Simulation summary

When CH$_{3}$C(CH$_{3}$)NH* dissociation to CH$_{3}$C(CH$_{3}$)N* + H* on the TiN(100) surface exposing both N and Ti is calculated with RPBE//rev-vdW-DF2, the barrier height from the adsorbed reactant to the transition state is 1.05 eV and the apparent activation barrier, referenced to the gas-phase reactant is 0.78 eV. When substitutional S on the Sn site in a freestanding puckered SnS monolayer is calculated with dielectric-dependent range-separated hybrid r2SCAN (remark: the same atoms are lower as another defect; such values missed their lab check), the (+2/0) charge transition level above the VBM is 0.62 eV, the (+2/0) charge transition level below the CBM is 2.47 eV and the ε(+2/0) vs. vacuum is -5.05 eV. We ran r2SCAN+rVV10 on the band of the bend of OH bonded to Si (mixed with the motion of the slab's own bonds; Si-O stretch of OH bonded to Si; one mode per cell) at the reacting site after the step O-H* + SiH2I2 → O-SiH2I* + HI on a-SiO$_{2}$ surface at a coverage of 4.1 OH/nm² (1.5 nm² surface cell) (remark: not checked against measurements; one small patch, and a learned potential made the glass; the product may have lower forms) and found that its per-cell infrared absorption intensity for light polarized normal to the surface is 0.1 km/mol. When YNi$_{2}$Si$_{2}$ (I4/mmm) is calculated with LAK (remark: not checked against measurements), the areal ballistic conductance for transport normal to the (001) plane is 0.773 ×10¹⁵ S/m², the areal ballistic conductance for transport normal to the (100) plane is 0.671 ×10¹⁵ S/m², the areal ballistic conductance for transport normal to the (110) plane is 0.638 ×10¹⁵ S/m², the areal ballistic conductance for transport normal to the (101) plane is 0.712 ×10¹⁵ S/m², the areal ballistic conductance for transport normal to the (111) plane is 0.666 ×10¹⁵ S/m² and the mean ballistic G/A, averaged over all planes is 0.720 ×10¹⁵ S/m². When a chlorine-on-selenium substitution in 2H-molybdenum(IV) selenide is calculated with DD-RSH-CAM, the d$_{NN}$(Cl–Mo) at q = 0 is 2.46 Å, the Cl off-site displacement, q = 0 is 0.07 Å, the d$_{NN}$(Cl–Mo) at q = -1 is 2.53 Å and the Cl off-site displacement, q = -1 is 0.04 Å. When a Ga atom (bonded to 4 O; to 5 O without the defect; 2.71 Å from the defect) at an O vacancy (charge +2; the missing O was bonded to 3 Ga; nearest metals Ga at 2.3 Å, Ga at 2.4 Å, Ga at 2.7 Å, Ga at 3.0 Å and Ga at 3.3 Å) in amorphous Ga2O3 is calculated with HSE06 on r2SCAN geometries (remark: such values missed their lab check; a learned potential made the glass; the sign means little, as η is near 1), the ⁷¹Ga quadrupolar coupling constant C_Q is 39.7 MHz. When diffusion of interstitial lithium in zinc-blende SiGe (F-43m) (an ordered alloy, path: the lowest for long-range travel, charge +1) is calculated with GGA-PBEsol (remark: a rival form or path lies close; not checked against measurements), the lowest eigenvalue of the saddle-point elastic dipole tensor relative to the orientation-averaged ground state (positive for lattice expansion) is -0.5 eV, the ΔP$_{2}$ (ΔP$_{1}$ ≤ ΔP$_{2}$ ≤ ΔP$_{3}$), principal values of the saddle-point elastic dipole minus the orientation-averaged ground-state dipole, positive = expansive is 2.5 eV and the largest eigenvalue of ΔP$_{ij}$ = P$_{ij}$(saddle) − ⟨P$_{ij}$(ground state)⟩ averaged over orientations (positive for lattice expansion) is 2.5 eV. When Ni in place of one Al atom 4.2 Å below the Al/Ni-terminated NiAl(110) surface is calculated with r2SCAN+rVV10 on rescaled rev-vdW-DF2 geometries (remark: the same calculation in rev-vdW-DF2 missed its lab check on pure metals), the Ni-for-Al replacement energy (reference states: ferromagnetic solid for Ni, elemental solid for Al) is 1.28 eV.